{"formula": "Ni₁₂P₅", "sg": "P-1", "xc": "r2SCAN+rVV10", "density of states N(E) averaged over approximately EF ± 0.4 eV [states/eV per atom]": 0.528}
{"formula": "SnHfSe₂Te₂", "sg": "P-3m1", "xc": "OFR2", "density of states N(E) averaged over approximately EF ± 0.4 eV [states/eV per atom]": 0.165}
{"formula": "Al₅Cu₅Ag₂", "sg": "P3m1", "case": "substitutional Ga on the Al site (site 4 of 5), 5% Ga doping", "xc": "HSE", "density of states N(E) averaged over approximately EF ± 0.4 eV [states/eV per atom]": 0.262}
{"formula": "Pd₇Y", "sg": "Fm-3m", "xc": "optPBE-vdW", "remark": "doubtful", "density of states N(E) averaged over approximately EF ± 0.4 eV [states/eV per atom]": 1.087}
{"formula": "Al₄AgNiCo₂", "sg": "Cmmm", "case": "neutral Ag on the Al site, supercell size: 32 atoms", "xc": "HSE", "density of states N(E) averaged over approximately EF ± 0.4 eV [states/eV per atom]": 0.281}
{"formula": "MoTi", "sg": "Pmmn", "case": "neutral Mo vacancy (8-fold site), supercell size: 32 atoms", "xc": "r2SCAN+SOC", "density of states N(E) averaged over approximately EF ± 0.4 eV [states/eV per atom]": 0.958}
{"formula": "Ti2Nb2C3N", "sg": "R-3m", "case": "Pb substituting for Ti, 1 in 8", "xc": "GGA-PBEsol", "density of states N(E) averaged over approximately EF ± 0.4 eV [states/eV per atom]": 0.372}
{"formula": "W₅NbTa₂", "sg": "P2/m", "case": "substitutional Hf on the Ta site (next to 2 Nb, 2 Ta and 4 W), 25% Hf doping", "xc": "HSE", "density of states N(E) averaged over approximately EF ± 0.4 eV [states/eV per atom]": 0.553}
{"formula": "CaCuBN", "sg": "P4/nmm", "xc": "MVS", "density of states N(E) averaged over approximately EF ± 0.4 eV [states/eV per atom]": 0.247}
{"formula": "MoNbAs₂", "sg": "Pc", "xc": "r²SCAN", "density of states N(E) averaged over approximately EF ± 0.4 eV [states/eV per atom]": 0.493, "Hill shear modulus [GPa]": 102.1, "VRH Young's modulus [GPa]": 258.3, "VRH Poisson's ratio": 0.265, "longitudinal wave velocity of the polycrystalline aggregate [km s⁻¹]": 6.183, "transverse acoustic velocity vT in polycrystalline form [km s⁻¹]": 3.497}
{"formula": "TiIrSi", "sg": "Pnma", "xc": "HSE", "density of states N(E) averaged over approximately EF ± 0.4 eV [states/eV per atom]": 0.485}
{"formula": "Al₂Ba₂P₂N", "sg": "I4/mmm", "xc": "GGA-PBEsol", "density of states N(E) averaged over approximately EF ± 0.4 eV [states/eV per atom]": 0.326}